Calculated properties

At the rev-vdW-DF2 level, subsurface O interstitial in N-terminated ε-TaN(10-11) (1.2 O atoms/nm², most stable site 2.15 to 4.3 Å deep) (remark: this method missed its lab check on pure metals) shows an E_abs(O) relative to gas-phase H2O minus H2 (negative = energetically favorable) of 0.03 eV and an energy with respect to surface-adsorbed O of 2.35 eV.
At the r²SCAN level, amorphous BN (sp²-bonded) containing one interstitial Sc atom (Fermi level at mid-gap) (remark: not checked against measurements; the glass is a bond-switching model; the guest binds to a flaw of the glass in some cells; an electronic state is unsure) shows a thermodynamically stable charge state of 1 e.
According to harmonic transition-state theory on r2SCAN+rVV10//rev-vdW-DF2, CH3CCH2N(CH3)CH3* → N(CH3)2* + CH3CCH2* on Al-terminated Ni2Al3(10-11) (remark: the same calculation in rev-vdW-DF2 missed its lab check on barriers) has a 200 °C forward rate constant, log10(k/s⁻¹) of 7.1, a 300 °C forward rate constant, log10(k/s⁻¹) of 8.5, a 400 °C forward rate constant, log10(k/s⁻¹) of 9.4 and a log10 of the reverse rate constant in s⁻¹ at 300 °C, per site at unit coverages of 0.1.
At the GGA-PBEsol level, cubic Fe (Im-3m) (in shear on (112) along [11-1], other stresses relaxed) (remark: past the first instability in PBEsol) shows a length of the most stretched Fe–Fe bond at 24.5% shear strain of 2.689 angstrom, a length of the most stretched Fe–Fe bond at 28% shear strain of 2.734 angstrom, a length of the most stretched Fe–Fe bond at 31.5% shear strain of 2.783 angstrom, a length of the most stretched Fe–Fe bond at 35% shear strain of 2.828 angstrom and a length of the most stretched Fe–Fe bond at 38.5% shear strain of 2.854 angstrom.